DFT results

| compound | space group | case | theory | DOS near E<sub>F</sub> (about ±0.4 eV) [states/eV per atom] |
|---|---|---|---|---|
| vanadium tungsten silicide (V<sub>6</sub>WSi) | Pm-3, #200 | Ti replacing vanadium, substituted fraction x = 1/24 | DFT (PBEsol) | 0.969 |
| molybdenum phosphide (MoP<sub>2</sub>) | Cmc2<sub>1</sub>, #36 | - | r2SCAN+rVV10 | 0.162 |